Computed values

Sc3Ag2Al4 (C2/m) was studied in r²SCAN, where its electrons per atom (filled shells, Sc 3d) equals 1.9, its band centre from the Fermi level (filled shells, Sc 3d) equals -1.72 eV, its electrons per atom (filled shells, Ag 4d) equals 9.7, its band centre from the Fermi level (filled shells, Ag 4d) equals -5.57 eV, its electrons per atom (filled shells, Al 3p) equals 2.6 and its band centre from the Fermi level (filled shells, Al 3p) equals -2.78 eV.

Within r2SCAN+rVV10, C4H6NO5Rh (P21/c) is found to have an electrons per atom (filled shells, N 2p) of 2.8, a band centre from the valence band top (filled shells, N 2p) of -7.09 eV, an electrons per atom (filled shells, H 1s) of 0.6, a band centre from the valence band top (filled shells, H 1s) of -5.67 eV, an electrons per atom (filled shells, Rh 4d) of 7.5 and a band centre from the valence band top (filled shells, Rh 4d) of -2.53 eV.

CaGaAl (P6₃mc) was studied in r²SCAN, where its electrons per atom (filled shells, Ga 4s) equals 1.2, its band centre from the Fermi level (filled shells, Ga 4s) equals -6.81 eV, its electrons per atom (filled shells, Ga 4p) equals 2.7, its band centre from the Fermi level (filled shells, Ga 4p) equals -2.59 eV, its electrons per atom (filled shells, Al 3p) equals 2.4 and its band centre from the Fermi level (filled shells, Al 3p) equals -2.80 eV.

Li₂Ba₂USe₅ (C2/m) was studied in r2SCAN+rVV10, where its electrons per atom (filled shells, Ba 5p) equals 6.0, its band centre from the valence band top (filled shells, Ba 5p) equals -13.11 eV, its electrons per atom (filled shells, U 6d) equals 2.4, its electrons per atom (filled shells, U 5f) equals 2.9, its band centre from the valence band top (filled shells, U 5f) equals -0.91 eV and its electrons per atom (filled shells, Se 4p) equals 5.0.

Within r²SCAN, Rh₃PtIn₄ (I4/mmm) is found to have an electrons per atom (filled shells, In 5p) of 2.0 and a band centre from the Fermi level (filled shells, In 5p) of -4.36 eV.

Hf₅TiIn₆ (Immm) was studied in r²SCAN, where its electrons per atom (filled shells, In 5p) equals 2.3 and its band centre from the Fermi level (filled shells, In 5p) equals -3.19 eV.

Sr₃Ta₄O₁₂F₂ (R3̄m) was studied in r²SCAN, where its electrons per atom (filled shells, Ta 5d) equals 2.3, its band centre from the valence band top (filled shells, Ta 5d) equals -3.72 eV, its electrons per atom (filled shells, O 2p) equals 5.0, its band centre from the valence band top (filled shells, O 2p) equals -2.37 eV, its electrons per atom (filled shells, F 2p) equals 5.7 and its band centre from the valence band top (filled shells, F 2p) equals -3.23 eV.

Ba₂In₁₅Bi₂ (R3̄m) was studied in r²SCAN, where its electrons per atom (filled shells, Bi 6s) equals 1.8, its band centre from the Fermi level (filled shells, Bi 6s) equals -10.67 eV, its electrons per atom (filled shells, Bi 6p) equals 3.0 and its band centre from the Fermi level (filled shells, Bi 6p) equals -2.76 eV.

Within r2SCAN+rVV10, La₂GeS (I4₁/amd) is found to have an electrons per atom (filled shells, La 5d) of 2.0, an electrons per atom (filled shells, La 4f) of 0.1, a band centre from the Fermi level (filled shells, La 4f) of -1.60 eV, an electrons per atom (filled shells, Ge 4s) of 1.4, a band centre from the Fermi level (filled shells, Ge 4s) of -7.28 eV and an electrons per atom (filled shells, Ge 4p) of 3.0.

LaAgAuAl₂ (I4̄m2) was studied in r²SCAN, where its electrons per atom (filled shells, La 5d) equals 2.2, its band centre from the Fermi level (filled shells, La 5d) equals -1.96 eV, its electrons per atom (filled shells, La 4f) equals 0.1, its band centre from the Fermi level (filled shells, La 4f) equals -1.76 eV, its electrons per atom (filled shells, Ag 4d) equals 9.7 and its band centre from the Fermi level (filled shells, Ag 4d) equals -5.36 eV.

Within r²SCAN, MnIr₃ (Pmm2) is found to have an electrons per atom (filled shells, Mn 3d) of 5.6, a band centre from the Fermi level (filled shells, Mn 3d) of -2.94 eV, an electrons per atom (filled shells, Ir 5d) of 7.9 and a band centre from the Fermi level (filled shells, Ir 5d) of -3.79 eV.

Cs2BeTiTe4 (Fddd) was studied in r2SCAN+rVV10, where its electrons per atom (filled shells, Cs 5p) equals 6.0, its band centre from the valence band top (filled shells, Cs 5p) equals -8.51 eV, its electrons per atom (filled shells, Ti 3d) equals 2.8, its band centre from the valence band top (filled shells, Ti 3d) equals -1.71 eV, its electrons per atom (filled shells, Te 5s) equals 1.7 and its band centre from the valence band top (filled shells, Te 5s) equals -10.44 eV.

Within r²SCAN, RbHg₂InF₈ (P1̄) is found to have an electrons per atom (filled shells, In 5p) of 0.5, a band centre from the valence band top (filled shells, In 5p) of -3.15 eV, an electrons per atom (filled shells, F 2p) of 5.7 and a band centre from the valence band top (filled shells, F 2p) of -2.23 eV.

Within r2SCAN+rVV10, KBeCrTe₃ (Cmcm) is found to have an electrons per atom (filled shells, K 3p) of 6.0, a band centre from the Fermi level (filled shells, K 3p) of -14.48 eV, an electrons per atom (filled shells, Cr 3d) of 4.8, a band centre from the Fermi level (filled shells, Cr 3d) of -2.15 eV, an electrons per atom (filled shells, Te 5s) of 1.7 and a band centre from the Fermi level (filled shells, Te 5s) of -11.04 eV.

Within r²SCAN, GdRu₂P₂ (I4/mmm) is found to have an electrons per atom (filled shells, Gd 5d) of 2.2, a band centre from the Fermi level (filled shells, Gd 5d) of -3.41 eV, an electrons per atom (filled shells, Gd 4f) of 7.1, a band centre from the Fermi level (filled shells, Gd 4f) of -5.41 eV, an electrons per atom (filled shells, Ru 4d) of 7.4 and a band centre from the Fermi level (filled shells, Ru 4d) of -3.30 eV.

Pb₂ScAlSe₅ (Cmc2₁) was studied in r2SCAN+rVV10, where its electrons per atom (filled shells, Pb 6s) equals 1.9, its band centre from the valence band top (filled shells, Pb 6s) equals -7.26 eV, its electrons per atom (filled shells, Pb 6p) equals 1.5, its electrons per atom (filled shells, Sc 3d) equals 1.6, its electrons per atom (filled shells, Al 3p) equals 1.7 and its electrons per atom (filled shells, Se 4p) equals 4.6.

Sr₅Ga₂Bi (I4/mcm) was studied in r²SCAN, where its electrons per atom (filled shells, Bi 6p) equals 4.9 and its band centre from the Fermi level (filled shells, Bi 6p) equals -2.22 eV.

Ra₃ThTe₇ (Imm2) was studied in r2SCAN+rVV10, where its electrons per atom (filled shells, Th 6d) equals 2.5, its electrons per atom (filled shells, Th 5f) equals 0.6, its band centre from the valence band top (filled shells, Th 5f) equals -0.92 eV, its electrons per atom (filled shells, Te 5s) equals 1.8, its band centre from the valence band top (filled shells, Te 5s) equals -10.10 eV and its electrons per atom (filled shells, Te 5p) equals 4.7.

Within r²SCAN, NaN2HO6 (C2/c) is found to have an electrons per atom (filled shells, N 2p) of 1.8, a band centre from the valence band top (filled shells, N 2p) of -7.76 eV, an electrons per atom (filled shells, H 1s) of 0.5, a band centre from the valence band top (filled shells, H 1s) of -9.30 eV, an electrons per atom (filled shells, O 2p) of 4.5 and a band centre from the valence band top (filled shells, O 2p) of -3.22 eV.

Gd₈Sn₃O₈ (C2/m) was studied in r²SCAN, where its electrons per atom (filled shells, Gd 5d) equals 1.4, its band centre from the Fermi level (filled shells, Gd 5d) equals -4.55 eV, its electrons per atom (filled shells, Gd 4f) equals 7.1, its band centre from the Fermi level (filled shells, Gd 4f) equals -5.41 eV, its electrons per atom (filled shells, Sn 5s) equals 1.5 and its band centre from the Fermi level (filled shells, Sn 5s) equals -7.08 eV.

Within r²SCAN, Y2Ni3Ga (P63/mmc) is found to have an electrons per atom (filled shells, Y 4d) of 2.3, a band centre from the Fermi level (filled shells, Y 4d) of -2.38 eV, an electrons per atom (filled shells, Ni 3d) of 8.8, a band centre from the Fermi level (filled shells, Ni 3d) of -1.93 eV, an electrons per atom (filled shells, Ga 4s) of 1.2 and a band centre from the Fermi level (filled shells, Ga 4s) of -7.13 eV.

Ba2PtIn6 (P-3m1) was studied in r²SCAN, where its electrons per atom (filled shells, In 5p) equals 2.2 and its band centre from the Fermi level (filled shells, In 5p) equals -2.49 eV.

AuCOCl (Cmcm) was studied in r2SCAN+rVV10, where its electrons per atom (filled shells, Cl 3p) equals 5.5 and its band centre from the valence band top (filled shells, Cl 3p) equals -2.07 eV.

Ge₅F₁₂ (P2₁/c) was studied in r2SCAN+rVV10, where its electrons per atom (filled shells, Ge 4s) equals 1.5, its band centre from the valence band top (filled shells, Ge 4s) equals -4.03 eV, its electrons per atom (filled shells, Ge 4p) equals 0.9, its band centre from the valence band top (filled shells, Ge 4p) equals -3.89 eV, its electrons per atom (filled shells, F 2p) equals 5.6 and its band centre from the valence band top (filled shells, F 2p) equals -3.97 eV.

Ba₂SnBi₄ (I4/mmm) was studied in r2SCAN+rVV10, where its electrons per atom (filled shells, Ba 5p) equals 6.0, its band centre from the Fermi level (filled shells, Ba 5p) equals -13.71 eV, its electrons per atom (filled shells, Sn 5s) equals 1.8, its band centre from the Fermi level (filled shells, Sn 5s) equals -6.92 eV, its electrons per atom (filled shells, Sn 5p) equals 2.6 and its band centre from the Fermi level (filled shells, Sn 5p) equals -2.19 eV.

Within r2SCAN+rVV10, Cs₂BaPbSb₂ (Pmc2₁) is found to have an electrons per atom (filled shells, Cs 5p) of 5.9, a band centre from the valence band top (filled shells, Cs 5p) of -10.10 eV, an electrons per atom (filled shells, Ba 5p) of 6.0, a band centre from the valence band top (filled shells, Ba 5p) of -13.61 eV, an electrons per atom (filled shells, Pb 6s) of 1.8 and a band centre from the valence band top (filled shells, Pb 6s) of -8.29 eV.

Within r2SCAN+rVV10, GeI2 (R-3m) is found to have an electrons per atom (filled shells, Ge 4s) of 2.0, a band centre from the valence band top (filled shells, Ge 4s) of -6.56 eV, an electrons per atom (filled shells, Ge 4p) of 1.9, an electrons per atom (filled shells, I 5p) of 5.1 and a band centre from the valence band top (filled shells, I 5p) of -2.12 eV.

Within r2SCAN+U, TlFe(PO₄)₂ (C2/m) is found to have an electrons per atom (filled shells, Tl 6s) of 0.8, a band centre from the valence band top (filled shells, Tl 6s) of -6.23 eV, an electrons per atom (filled shells, Tl 6p) of 0.7, a band centre from the valence band top (filled shells, Tl 6p) of -4.56 eV, an electrons per atom (filled shells, Fe 3d) of 5.6 and a band centre from the valence band top (filled shells, Fe 3d) of -5.92 eV.

Within r²SCAN, Ca2Ni2In (Cmmm) is found to have an electrons per atom (filled shells, Ni 3d) of 9.0, a band centre from the Fermi level (filled shells, Ni 3d) of -1.67 eV, an electrons per atom (filled shells, In 5s) of 1.6, a band centre from the Fermi level (filled shells, In 5s) of -5.46 eV, an electrons per atom (filled shells, In 5p) of 2.7 and a band centre from the Fermi level (filled shells, In 5p) of -1.87 eV.

BaMg (Imma) was studied in r²SCAN, where its electrons per atom (filled shells, Ba 5p) equals 6.0 and its band centre from the Fermi level (filled shells, Ba 5p) equals -14.40 eV.

Sr₄Au₅Zn₂ (P2/m) was studied in r²SCAN, where its electrons per atom (filled shells, Au 5d) equals 9.9, its band centre from the Fermi level (filled shells, Au 5d) equals -4.65 eV, its electrons per atom (filled shells, Zn 3d) equals 10 and its band centre from the Fermi level (filled shells, Zn 3d) equals -7.65 eV.

Cu₅Zn₄Ga (P4/mmm) was studied in r²SCAN, where its electrons per atom (filled shells, Cu 3d) equals 9.8, its band centre from the Fermi level (filled shells, Cu 3d) equals -3.57 eV, its electrons per atom (filled shells, Zn 3d) equals 10, its band centre from the Fermi level (filled shells, Zn 3d) equals -7.78 eV, its electrons per atom (filled shells, Ga 4s) equals 1.3 and its band centre from the Fermi level (filled shells, Ga 4s) equals -7.34 eV.